DFT results

With DFT-PBEsol, we obtain for nickel on the iridium site (Ni$_\text{Ir}$) in IrCoPt (#107) (substituted fraction x = 1/18) (remark: doubtful) a total spin moment per cell of 0.518 μ_B.
Calculations on copper on the manganese site (Cu$_\text{Mn}$) in Rb$_{2}$MnSe$_{2}$ (#72) (substituted fraction x = 1/6) with DFT-PBEsol (remark: not the ground state) yield a total spin moment per cell of 24 μ_B and a maximum local spin moment of 4.192 μ_B.
Calculations on Re substituting for Mg in chalcopyrite MgSiP2 (I-42d) (1 in 16) with r²SCAN+D3(BJ) yield a total spin moment per cell of 1 μ_B and a maximum local spin moment of 0.366 μ_B.
Calculations on neutral thorium on the potassium site (Th$_\text{K}$) (site 2 of 2) in K$_{2}$ThSnSe$_{4}$ (#10) (supercell size: 32 atoms) with DFT-PBEsol (remark: doubtful) yield a total spin moment per cell of 0.105 μ_B and a maximum local spin moment of 0.021 μ_B.
With DFT-r2SCAN, we obtain for scandium on the tin site (Sc$_\text{Sn}$) in ilmenite-type ZnSnO$_{3}$ (#148) (12.5% Sc doping) a total spin moment per cell of 1 μ_B and a maximum local spin moment of 0.107 μ_B.
With DFT (LDA), we obtain for As substituting for Te in Na3TeH (Pm-3m) (1 in 8) a total spin moment per cell of 1 μ_B and a maximum local spin moment of 0.759 μ_B.
With DFT-r2SCAN, we obtain for a neutral missing calcium atom (V$_\text{Ca}$) in a sheet of Ca$_{2}$MnBr$_{6}$ (supercell size: 27 atoms) a total spin moment per cell of 13 μ_B and a maximum local spin moment of 4.558 μ_B.
With DFT-r2SCAN, we obtain for chromium on the aluminum site (Cr$_\text{Al}$) in double perovskite Sr$_{2}$AlTaO$_{6}$ (#225) (substituted fraction x = 1/4) a total spin moment per cell of 3 μ_B and a maximum local spin moment of 2.735 μ_B.
Calculations on bismuth on the cadmium site (Bi$_\text{Cd}$) (next to 1 Se and 3 Te) in Cd$_{2}$SeTe (#156) (substituted fraction x = 1/16) with r²SCAN+D3(BJ)-ATM (remark: doubtful: the moment doesn't fit the electron count, so bands are partly filled on this k-mesh) yield a total spin moment per cell of 0.778 μ_B and a maximum local spin moment of 0.268 μ_B.
With optPBE-vdW, we obtain for a neutral missing silver atom (V$_\text{Ag}$) in Ca$_{2}$AgZn$_{2}$P$_{3}$ (#194) (supercell size: 48 atoms) (remark: doubtful) a total spin moment per cell of 0.244 μ_B and a maximum local spin moment of 0.025 μ_B.
Calculations on niobium on the silicon site (Nb$_\text{Si}$) in monoclinic Sr$_{2}$SiO$_{4}$ (substituted fraction x = 1/4) with DFT-r2SCAN yield a total spin moment per cell of 1 μ_B and a maximum local spin moment of 0.306 μ_B.
With DFT-PBEsol, we obtain for Sr substituting for Ta in Ba4Ta2O9 (P63/m) (1 in 4) a total spin moment per cell of 3 μ_B and a maximum local spin moment of 0.877 μ_B.
With DFT-HSE06, we obtain for a neutral Zn vacancy (site 2 of 2) in Mg3Zn4O7 (C2/m) (28-atom cell) a total spin moment per cell of 2 μ_B.
Calculations on a neutral missing cesium atom (V$_\text{Cs}$) (9-fold site) in Cs$_{2}$Sr$_{2}$AsSb (#99) (supercell size: 24 atoms) with DFT-r2SCAN yield a total spin moment per cell of 0.927 μ_B and a maximum local spin moment of 0.092 μ_B.
With DFT-PBEsol, we obtain for a neutral O interstitial in SrCuO6I (P312) (27-atom cell) (remark: doubtful: two programs disagree under PBEsol) a total spin moment per cell of 6 μ_B and a maximum local spin moment of 0.915 μ_B.
Calculations on Br substituting for F (next to 1 Ca and 2 V) in CaVF4 (I41md) (1 in 16) with LDA+U yield a total spin moment per cell of 12 μ_B and a maximum local spin moment of 2.646 μ_B.
With vdW-DF, we obtain for nickel on the vanadium site (Ni$_\text{V}$) in MgVO$_{3}$ (#63) (substituted fraction x = 1/6) (remark: doubtful: the moment doesn't fit the electron count, so bands are partly filled on this k-mesh) a total spin moment per cell of 6.527 μ_B and a maximum local spin moment of 1.738 μ_B.
With r²SCAN+rVV10, we obtain for Ca substituting for Na in Fr2NaRhF6 (Fm-3m) (1 in 4) a total spin moment per cell of 1 μ_B and a maximum local spin moment of 0.267 μ_B.
With DFT-HSE06, we obtain for aluminum on the magnesium site (Al$_\text{Mg}$) (site 2 of 2) in Mg$_{5}$Zn$_{3}$O$_{8}$ (#139) (substituted fraction x = 1/10) (remark: doubtful) a total spin moment per cell of 0.250 μ_B and a maximum local spin moment of 0.042 μ_B.
With r²SCAN+rVV10, we obtain for gold on the manganese site (Au$_\text{Mn}$) in Na$_{2}$PbMnCl$_{6}$ (#146) (substituted fraction x = 1/4) a total spin moment per cell of 16 μ_B and a maximum local spin moment of 4.559 μ_B.
With r²SCAN+D3(BJ), we obtain for titanium on the scandium site (Ti$_\text{Sc}$) in ScBiSe$_{3}$ (#160) (14.3% Ti doping) a total spin moment per cell of 1 μ_B and a maximum local spin moment of 0.866 μ_B.
Calculations on bismuth on the tellurium site (Bi$_\text{Te}$) (site 4 of 5) in MgCd$_{4}$Te$_{5}$ (#160) (substituted fraction x = 1/20) with DFT-PBEsol (remark: doubtful: the moment doesn't fit the electron count, so bands are partly filled on this k-mesh) yield a total spin moment per cell of 0.556 μ_B and a maximum local spin moment of 0.136 μ_B.
Calculations on a neutral missing tin atom (V$_\text{Sn}$) (site 1 of 4) in a sheet of MgSn$_{4}$ZnO$_{6}$ (supercell size: 36 atoms) with vdW-DF2 yield a total spin moment per cell of 2 μ_B and a maximum local spin moment of 0.252 μ_B.
Calculations on a neutral interstitial fluorine atom (F$_\text{i}$) in Li$_{3}$TaSSe$_{3}$ (#160) (supercell size: 32 atoms) with DFT-r2SCAN yield a total spin moment per cell of 1 μ_B and a maximum local spin moment of 0.234 μ_B.